Computed values

According to LDA, orthorhombic SnSiC2 in Pmm2, no. 25 has a cell volume per atom of 14.7 Å³ per atom.
At the LDA level, cubic BST50 in Fm-3m, no. 225 ((110)-plane biaxial strain: +1.2%) shows a cell volume per atom of 12.1 Å³ per atom.